Computed values

hydroxylated α-cristobalite SiO₂(101) (single silanols, 4.9 OH/nm²), reaction O-Ta(NtBu)(NMe2)2* + NH3 → O-Ta(NtBu)(NH2)(NMe2)* + HNMe2 (co-reactant's ligand exchange; following O-H* + Ta(NtBu)(NMe2)3 → O-Ta(NtBu)(NMe2)2* + HNMe2; the grafted Ta is bonded to one O of the surface), 1.63 nm² surface cell by r²SCAN+rVV10 → calculated band gap of the thin slab before the reaction step (surface states included) 4.33 eV, calculated thin-slab band gap including surface states at the transition state 4.08 eV, calculated gap between the highest occupied and lowest unoccupied levels of the reacted thin slab (surface states included, any gaseous product removed) 4.65 eV